Calculated properties

Crystal	Space group	Case	Theory	Result
Y₆In₅Ga	C2/m	neutral Y(In) (site 2 of 3), 36-atom cell	HSE06	average DOS within approximately ±0.4 eV of the Fermi level 0.547 states/eV per atom
Cd₄Zn₂STe₅	P1	Mg(Zn) (site 1 of 2), 1 in 6	DD-RSH-CAM	computed width of the largest electronic gap close to EF 1.831 eV; computed gap between the highest occupied and lowest unoccupied levels 1.831 eV
Ru₂CoAl₂(101) surface	I4/mmm	9.0 Å film	HSE06	net magnetic moment μ 0.65 Bohr magnetons per atom
Mo9PtNiCu	P4mm	W substituting for Mo (next to 8 Mo and 4 Ni), 1 in 36	PET-OMat-S (machine-learned potential)	substitution energy E_sub 0.08 eV
ScTlGeBr6	P312	(11-20) surface, 3.5 Å film	SevenNet-l3i5 (machine-learned potential)	E_surf 0.11 J/m²
ordered Mg₀.₅Cd₀.₅S₀.₅Se₀.₅(110) surface	P4/mmm	8.2 Å film	HSE06	E_surf 0.27 J/m²
TiV2N	P4/nmm	Mn substituting for Ti, 1 in 8	PBEsol	average DOS within approximately ±0.4 eV of the Fermi level 0.826 states/eV per atom; spin polarization near the Fermi level 3.54 %; total magnetization of the cell 1.805 Bohr magnetons; maximum site-projected spin moment 2.019 Bohr magnetons
Ti₃RhZn₂(110) surface	P4mm	6.6 Å film	SevenNet-0 (machine-learned potential)	E_surf 1.38 J/m²